Calculated properties

## ZrAu2Zn8 (Immm)
r2SCAN results
quadrupole coupling size (Au): 162 MHz
highest NQR line (Au): 82.1 MHz

## Ti2MnIr2AgGa2 (P-4m2)
r2SCAN+SOC results
magnetic anisotropy constant: -0.42 MJ/m³
magnetic anisotropy energy: -0.31 meV per magnetic atom

## pyrite-type O2Os
r2SCAN results
field gradient Vzz (Os): -9.29 ×10²¹ V/m²
field gradient's asymmetry (Os): 0.00
quadrupole coupling size (Os): 193 MHz
highest NQR line (Os): 96.6 MHz

## CeCu2O2S2Y (P4mm, #99)
r2SCAN results
site moments (Ce): 0.91 μB

## MgNa2PaTe4 (P2/m, #10)
r2SCAN+rVV10 results
volume: 30.7 Å³ per atom

## gray As (R-3m, #166)
r2SCAN, Reuss's bound, as under hydrostatic pressure results
remark: it relaxed far from the starting structure
bulk modulus: 8 GPa
expt.: bulk modulus 63.1 GPa (298 K)

## 3R-MoSe2
r2SCAN results
remark: signs depend on the cell's orientation
second-harmonic coefficient (d22): 2.54 pm/V

## F6InY (Fm-3m, #225), native F interstitial, in the growth environment that most promotes this defect
r2SCAN with HSE06 band edges results
formation energy with Fermi level at valence band top (charge +1): 0.50 eV

## BaAg2O2 (I41/amd), Ag on Ba's site
r2SCAN with HSE06 band edges results
remark: further charges may be stable
transition level below conduction band (-1/-3): 0.25 eV

## C22H10N8PtS8 (P-1, #2)
r2SCAN+rVV10 shifted to the HSE06 gap results
direct absorption at 589 nm: 9.5 per μm

## Al2C2Ti3V (P3m1, #156)
r2SCAN results
energy above hull: 17 meV/atom

## α-Na3O4P, for T = 300 K
r2SCAN results
median speed (heat carriers): 2.5 km/s

## La3FeGa5 (P-62m)
r2SCAN results
Curie Weiss temperature: -259 K

## CoGaAlS4 (P4122)
r2SCAN results
Neel temperature: 64 K
mean field temperature: 94 K
Curie Weiss temperature: -103 K
magnon bandwidth: 17 meV
fastest magnon speed: 8.8 km/s
slowest magnon speed: 5.0 km/s

## zinc-blende Ge0.5Si0.5, Cu at the Si position
HSE06 results
zero phonon line (electron capture at charge 0): 0.75 eV
relaxation energy (electron capture at charge 0): 0.17 eV
mean phonon energy (electron capture at charge 0): 30 meV
emission peak if radiative (electron capture at charge 0): 0.57 eV
emission width at 300 K (electron capture at charge 0): 0.23 eV

## Cu2CdGeSeS3 (Cm), neutral Ge vacancy, Ge-rich
r2SCAN results
unrelaxed formation energy: 3.82 eV

## Pd3Te4V (P-43m, #215)
r2SCAN results
Curie temperature: 257 K
mean field temperature: 356 K
Curie Weiss temperature: 356 K
magnon bandwidth: 175 meV

## Ag2AsAuS4 (I-4, #82)
r2SCAN results
field gradient Vzz (Au): -5.29 ×10²¹ V/m²
field gradient's asymmetry (Au): 0.00
quadrupole coupling size (Au): 69.9 MHz
highest NQR line (Au): 35.0 MHz

## pseudowollastonite-type SrGeO3 (C2/c), holes
HSE06+SOC results
highest power factor over relaxation time (600 K): 12 ×10¹⁰ W/(m K² s)
highest power factor over relaxation time (900 K): 12 ×10¹⁰ W/(m K² s)

## F11Ir2Rb (Ibam, #72)
r2SCAN results
quadrupole coupling size (Ir): 41.5 MHz
highest NQR line (Ir): 20.9 MHz

## K3OI (Pm-3m), Cl on O's site, in the growth that favours it most
r2SCAN+rVV10 with HSE06 band edges results
remark: further charges may be stable
formation energy with Fermi level at valence band top (charge +1): -1.12 eV
formation energy with Fermi level at valence band top (charge 0): 1.18 eV

## MnGe (P6/mmm)
r2SCAN+SOC results
magnetic anisotropy constant: 0.49 MJ/m³
magnetic anisotropy energy: 0.092 meV per magnetic atom
magnetic anisotropy field: 1.4 T
magnetic hardness parameter: 0.92
bound on the energy product: 144 kJ/m³

## MgPd3Au (C2/c)
r2SCAN results
quadrupole coupling size (Au): 119 MHz
highest NQR line (Au): 62.4 MHz

## Ba2IrMg (R3m, #160)
r2SCAN+rVV10 results
nearest neighbours (Mg–Ir): 2.64 Å
nearest neighbours (Ba–Ir): 3.38 Å
nearest neighbours (Ba–Mg): 3.39 Å

## Ba3RuO7 (P4/mbm), (101) surface, ending in O over BaO
r2SCAN results
work function: 4.45 eV

## Cr4KSe8V (P-1, #2)
r2SCAN results
magnetisation: 0.53 T

## La3S6Y (R-3, #148), mobile holes (h⁺)
r2SCAN+SOC results
highest power factor over relaxation time (300 K): 8.5 ×10¹⁰ W/(m K² s)
highest power factor over relaxation time (600 K): 14 ×10¹⁰ W/(m K² s)
highest power factor over relaxation time (900 K): 17 ×10¹⁰ W/(m K² s)

## AsCdInS (R3m, #160)
r2SCAN+rVV10 results
vibrational free energy (200 K): 0.0 meV/atom

## Ga3IrY2 (P63/mmc, #194)
r2SCAN results
field gradient Vzz (Ir): 12.4 ×10²¹ V/m²
field gradient's asymmetry (Ir): 0.00
quadrupole coupling size (Ir): 245 MHz
highest NQR line (Ir): 123 MHz

## Sc3Au (Immm), 197Au Mössbauer spectrum
r2SCAN results
quadrupole splitting (Au): -1.87 mm/s
field gradient Vzz (Au): -15.7 ×10²¹ V/m²
field gradient's asymmetry (Au): 0.88

## CoSc2Si2 (Pbam, #55)
r2SCAN+SOC results
magnetic anisotropy constant: 0.15 MJ/m³
magnetic anisotropy energy: 0.076 meV per magnetic atom

## AuLa2NRu (P4/mmm, #123), 197Au Mössbauer spectroscopy
r2SCAN results
quadrupole splitting (Au): -0.38 mm/s
field gradient Vzz (Au): -3.57 ×10²¹ V/m²
field gradient's asymmetry (Au): 0.00